According to r²SCAN, Ba2Pt4Sb3Sn (space group #115) has a ΔHf of -0.89 eV per atom.

According to r²SCAN, CuPd5Pt2 (space group #71) has a ΔHf of -0.07 eV per atom.

According to r2SCAN+U, BiCuCr2O8 (space group I-4m2) has a ΔHf of -1.45 eV per atom.

At the r²SCAN level, Au4PdSr (space group #216) shows a ΔHf of -0.43 eV per atom.

At the r2SCAN+U level, AgBr6LiPu (space group #163) shows a ΔHf of -1.37 eV per atom.

According to r2SCAN+rVV10, Ac2N2NpTe2 (space group #12) has a ΔHf of -1.83 eV per atom.

At the r²SCAN level, In4PdPt3Sr2 (space group #115) shows a ΔHf of -0.79 eV per atom.

At the r²SCAN level, AcAuZn (space group #194) shows a ΔHf of -0.71 eV per atom.

At the r²SCAN level, FeMnSnTa (space group #216) shows a ΔHf of 0.03 eV per atom.

According to r²SCAN, AgCd2IO6 (space group R3) has a ΔHf of -0.73 eV per atom.

At the r²SCAN level, Zr2ZnSi (space group P21/m) shows a ΔHf of -0.68 eV per atom.

According to r2SCAN+rVV10, Br3Cl2I (space group #15) has a ΔHf of -0.11 eV per atom.

At the r²SCAN level, K2PbSi4O10 (space group P-1) shows a ΔHf of -2.70 eV per atom.

According to r2SCAN+rVV10, C26H26Br2CuN6O2S2 (space group P-1) has a ΔHf of -0.14 eV per atom.

According to r²SCAN, BiCuLa2S5 (space group #62) has a ΔHf of -1.59 eV per atom.

At the r²SCAN level, B4PtRh4Sr2 (space group #69) shows a ΔHf of -0.67 eV per atom.